CsCl-type SrTe in Pm-3m
functional: HSE06
lattice constant a: 4.068 Å
density: 5.310 g/cm³
mean distance to the nearest neighbour: 3.523 Å
shortest distance from Te to its first shell of neighbours: 3.523 Å
longest distance from Te to its first shell of neighbours: 3.523 Å
lab value: SrTe (rock-salt, Fm-3m): density = 4.83 g/cm³

Ga2Al3NP4 in R3m
functional: GW (G₀W₀@HSE06)
theoretical band gap: 1.43 eV

C4H6N2O4 in P-1, under an applied pressure of 1 GPa
functional: HSE06+D3
theoretical smallest direct gap: 4.819 eV

Hg2Cd6S7Se in P3m1, +2% equibiaxial strain in (11-20), other strain components zero
functional: r2SCAN
theoretical band gap: 0.58 eV